Computed values

## monoclinic La₆O₁₀ (space group Cm)
r²SCAN results
magnetization M: 0.00 Bohr magnetons per atom

## L12 AlNi₃
r²SCAN results
magnetization M: 0.23 Bohr magnetons per atom
lab value: saturation moment per atom = 0.0563 μB (magnetization measurement)

## monoclinic PdPb₂F₆ (space group C2/m)
r²SCAN results
magnetization M: 0.00 Bohr magnetons per atom

## Mg2Rh2Al (space group I4/mmm)
r²SCAN results
magnetization M: 0.00 Bohr magnetons per atom

## LiSrAlF6 (space group P-31c)
r2SCAN+rVV10 results
magnetization M: 0.00 Bohr magnetons per atom

## YUO4 (space group P4/mmm)
r²SCAN results
remark: the magnetic order is undecided
magnetization M: 0.17 Bohr magnetons per atom

## orthorhombic CoFePr₂Si₆ (space group Amm2)
r²SCAN results
remark: 4f moments left out
magnetization M: 0.00 Bohr magnetons per atom

## hexagonal Al₃Ta₂Ti₃ (space group P6₃/mcm)
r²SCAN results
magnetization M: 0.00 Bohr magnetons per atom

## tetragonal Cu₂LuSi₂ (space group I4/mmm)
r²SCAN results
magnetization M: 0.00 Bohr magnetons per atom

## cubic Rh₂ScCa (space group Fm-3m)
r²SCAN results
magnetization M: 0.00 Bohr magnetons per atom

## Ni2OsIr2Pt (space group P4/mmm)
r²SCAN results
magnetization M: 0.35 Bohr magnetons per atom

## tetragonal CoUSb₂ (space group P4/nmm)
r²SCAN results
remark: the magnetic order is undecided
magnetization M: 0.25 Bohr magnetons per atom

## K2CuVSe4 (space group Fddd)
r2SCAN+rVV10 results
magnetization M: 0.00 Bohr magnetons per atom

## KLaHfO4 (space group P4/nmm)
r²SCAN results
magnetization M: 0.00 Bohr magnetons per atom

## ZnS2O6F2 (space group R-3)
r²SCAN results
magnetization M: 0.00 Bohr magnetons per atom

## rhombohedral AcNaTe₂ (space group R-3m)
r2SCAN+rVV10 results
magnetization M: 0.00 Bohr magnetons per atom

## TlPbOF (space group P4/nmm)
r2SCAN+rVV10 results
magnetization M: 0.00 Bohr magnetons per atom

## ZrVAs (space group P-62m)
r²SCAN results
magnetization M: 0.47 Bohr magnetons per atom

## tetragonal PdLa (space group I4₁/amd)
GGA-PBE results
magnetization M: 0.00 Bohr magnetons per atom

## NpO3 (space group I4/mcm)
HSE results
magnetization M: 0.00 Bohr magnetons per atom

## hexagonal LaHBr₂ (space group P6₃/mmc)
r2SCAN+D3 results
magnetization M: 0.00 Bohr magnetons per atom

## LaCuSn (space group P63/mmc)
r²SCAN results
magnetization M: 0.00 Bohr magnetons per atom

## Nb2CCl2 (space group R-3m)
optB86b-vdW results
magnetization M: 0.00 Bohr magnetons per atom

## UAl4 (space group Imma)
r²SCAN results
magnetization M: 0.00 Bohr magnetons per atom

## rhombohedral InRh₃Ba₂ (space group R-3m)
r²SCAN results
magnetization M: 0.00 Bohr magnetons per atom

## rhombohedral CeSrN₂ (space group R-3m)
HSE results
magnetization M: 0.00 Bohr magnetons per atom

## Li2ThTe3 (space group R-3)
r2SCAN+rVV10 results
magnetization M: 0.00 Bohr magnetons per atom

## tetragonal Pd₂Tm₅Sb (space group I4/mcm)
r²SCAN results
remark: 4f moments left out
magnetization M: 0.00 Bohr magnetons per atom

## PbSnF6 (space group R-3)
r2SCAN+rVV10 results
magnetization M: 0.00 Bohr magnetons per atom

## bismuthinite (Bi₂S₃) (space group Pnma)
r²SCAN results
magnetization M: 0.00 Bohr magnetons per atom

## RbYO2 (space group R-3m)
r²SCAN results
magnetization M: 0.00 Bohr magnetons per atom

## trigonal LaGeI (space group P-3m1)
r2SCAN+rVV10 results
magnetization M: 0.00 Bohr magnetons per atom